Simulation summary

Compound  Symmetry  Case  Functional  Remark  Surface energy [J/m2]
A15 AlNb3  -  (100) facet  PBEsol  -  2.3
Ca2SiO4  Pbam  (101) facet  r2SCAN  -  0.2
Sr4Bi6O19  I23  (111) surface  r2SCAN+rVV10  may be polar  1.2
Ge2TcO6  Pnnm  (13-1) facet  r2SCAN  -  1.5
Co4LuGe2  P42/mnm  (221) facet  r2SCAN  -  1.7
K2Mn7Fe4O20(OH)2  C2/m  (101) surface  r2SCAN+U  may be polar  1.0
Fe8MoTi3  R3m  (01-12) facet  r2SCAN  -  2.7
V4BS8  F-43m  (211) surface  r2SCAN  -  0.5